First-principles data

1. VSe2 in P-3m1, Cl substituting for Se, under +1.5% of biaxial strain in the (0001) plane, 1 in 16: SevenNet-l3i5 (machine-learned potential) (remark: doubtful: it includes the strain energy of another functional's geometry) energy of substitution -0.84 eV
2. CdSnSe2 in P4/mmm, substitutional Al on the Cd site (AlCd), 1-in-8 replacement: r²SCAN energy of substitution 0.35 eV
3. SrTiO3 in P4/mmm, Bi substituting for Sr, under +1% of biaxial strain in the (001) plane, 1 in 6: GGA-PBE energy of substitution 5.51 eV
4. Cu4RbS3 in P4/mmm, substitutional P on the S site (PS) (8-fold site), 1-in-12 replacement: GGA-PBE (remark: doubtful: it includes the strain energy of another functional's geometry) energy of substitution 0.08 eV